Simulation summary

Formula, Case, Functional, Remark, "Infrared intensity (per cell, field normal to the surface) [km/mol]"
(NH2 + H)/Si(100)-(2×1) with one pair on every dimer and all pairs oriented alike along the row, "band of the Si-N stretch of NH bonded to Mo and Si (mixed with the Mo-N stretch of NH bonded to Mo and Si; the lower in wavenumber of 2 such; one mode per cell) at the reacting site after the step N-H* + MoO2Cl2 → N-MoO2Cl* + HCl, cell area 1.2 nm²", r2SCAN+rVV10, not checked against measurements; the product may have lower forms, 0.0
β-Si3N4(0001) with 6.0 NH2 and 6.0 NH per nm², "band of the rock of NH2 bonded to Hf (one mode per cell) at the reacting site before the step N-H* + N-Hf(NH2)3* → (N)2Hf(NH2)2* + NH3 (earlier: HfCl4 binds at N-H and loses Cl as HCl, then NH3 replaces the grafted group's Cl with NH2, releasing HCl (three times)), 1.5 nm² cell", rev-vdW-DF2, "not checked against measurements; less sure, as it couples to atoms that were held", 12
(101)-oriented alpha-cristobalite SiO2 with 4.9 Q3 Si-OH surface sites per nm², "band of the rock of CH3 bonded to Si (the highest in wavenumber of 3 such; 3 modes per cell) at the reacting site before the step O-SiMe3* + AlMe2(OiPr) → O-AlMe(OiPr)* + SiMe4 (earlier: SiMe3(NMe2) binds at O-H and loses NMe2 as HNMe2), cell area 1.6 nm²", r2SCAN+rVV10, not checked against measurements, 25
hydroxylated alpha-Al2O3 (0001) carrying 15.3 × 10¹⁴ bridging OH/cm², "band of the Hf-O stretch of OH bonded to Hf (one mode per cell) at the reacting site after the step O-H* + O-Hf(OH)3* → (O)2Hf(OH)2* + H2O (earlier: HfCl4 binds at O-H and loses Cl as HCl, then H2O replaces the grafted group's Cl with OH, releasing HCl (three times)), cell area 1.4 nm²", rev-vdW-DF2, not checked against measurements; the product may have lower forms, 0.0